Simulation summary

ScGa7N8 in Cm, interstitial Fe; the study of a defect (r²SCAN, against HSE06's band edges); defect formation energy for a midgap Fermi level, minimized over the allowed atomic chemical potentials: 3.78 eV; formation energy of the interstitial with the Fermi level at midgap, referenced to the pure element: 3.71 eV
full-Heusler MgPd2Sb; r2SCAN; shear elastic modulus: 31 GPa; Young's modulus of elasticity: 85 GPa
rhombohedral SeTeZn2 in R3m, rhombohedral; the study of doping limits (r²SCAN+rVV10, against HSE06's band edges); depth of the n-type pinning level below the bottom of the conduction band: -0.16 eV; p-type Fermi level limit above Ev: -0.70 eV; larger of the n-type and p-type doping limits: -0.16 eV
rhombohedral Pt15Sc16RhO56 (platinum scandium rhodium oxide) in R-3m, rhombohedral; HSE06; calculated energy band gap: 1.73 eV
triclinic O48PbRh8Sr7Te8 in P1, triclinic; r2SCAN (remark: the magnetic order is undecided); net spin moment: 0.03 μB/atom
tetragonal MgZnS2 (magnesium zinc sulfide) in I-42d, tetragonal; r2SCAN; average volume per atom: 21.1 A^3/atom
trigonal As2MnO6 in P-31m, trigonal; r²SCAN+U; average volume per atom: 10.5 A^3/atom
cubic Mo3Al2C (molybdenum aluminum carbide) in P4_132, cubic, (310) face; LDA; vacuum work function: 4.57 eV
YZrIn6 in P4/mmm; r2SCAN; equilibrium crystal shape (ECS) elongation: 1; flatness of the crystal's equilibrium form: 1.01; area-weighted mean surface energy from the Wulff construction: 0.64 J/m^2; energy of formation of a 5 nm nanocrystal: -0.286 eV atom⁻¹; Wulff shape sphericity Ψ: 0.89
rhombohedral CdGaPS in R3m, rhombohedral; r2SCAN; formation energy from the elements: -0.35 eV atom⁻¹
tetragonal U-Pt compound UPt8 in I4/mmm, tetragonal; r²SCAN+rVV10; average volume per atom: 16.1 A^3/atom
orthorhombic B31InN32 in Imm2, orthorhombic; HSE06+D3; calculated energy band gap: 5.50 eV
rhombohedral B2FeInO6 in R-3, rhombohedral; r2SCAN; largest atom-resolved magnetic moment: 4.00 μ_B; magnetic polarization J: 0.00 T; lowest energy among non-FM spin configurations, referenced to FM: -13 meV per magnetic atom
triclinic Hf15MoO32 (hafnium molybdenum oxide) in P1, triclinic; r2SCAN (remark: the magnetic order is undecided); largest atom-resolved magnetic moment: 1.08 μ_B; magnetic polarization J: 0.04 T; lowest energy among non-FM spin configurations, referenced to FM: 0.0 meV per magnetic atom
tetragonal Mn-Sn compound MnSn2 in I4/mcm, tetragonal, (110) face; r2SCAN (remark: on the second side of (110), next to Mn); DFT-r2SCAN reaction barrier for H2 dissociation starting from the free molecule and clean surface: 0.32 eV; energy of the H2 dissociation transition state with the r2SCAN functional: 0.32 eV; r2SCAN energy of H2 fragments coadsorbed on neighboring sites: -0.11 eV
orthorhombic Ti-Zn-Ga compound Ti4Zn3Ga in Pmmm, orthorhombic, spin-paired calculation; r2SCAN; formation energy from the elements: -0.31 eV atom⁻¹
perovskite GaO3Y; HSE06; calculated minimum direct energy gap: 5.92 eV
monoclinic Br4NaSb in P2/c, monoclinic, (111) face; r²SCAN+rVV10; surface energy γ: 0.22 J/m^2
orthorhombic MgCoGe2 (magnesium cobalt germanide) in Cmcm, orthorhombic, (010) face; r2SCAN; molecular NH3 adsorption energy (DFT, r2SCAN): -1.12 eV
hexagonal PuAl3 in P63/mmc; r2SCAN; spin polarization of the current (negative for minority spin): 0.00 %; ħω_p (minimum over directions): 1.27 eV; plasma frequency maximized over polarization directions: 1.54 eV; ρλ product: 39.1 10⁻¹⁶ Ω m²; ρλ figure of merit along the optimum axis: 33.5 10⁻¹⁶ Ω m²; ρλ figure of merit along the least favorable axis: 42.6 10⁻¹⁶ Ω m²
monoclinic V15CuC8 (vanadium copper carbide) in Cm, monoclinic; r2SCAN; net spin moment: 0.00 μB/atom
triclinic Ca3Co4O32P8SnSr4 in P1, triclinic, element: Co; PBEsol+U+V (U and V by linear response); PBEsol+U+V max. site moment: 2.60 μ_B
Ca2VO3 in P-3m1, (10-12) surface, on: anion, u: V 0; r²SCAN+U with 0 eV on V; H adsorption energy at an anion site: 1.18 eV
PbHf(BO3)2 in R-3; G0W0 with spin-orbit coupling; calculated energy band gap: 5.79 eV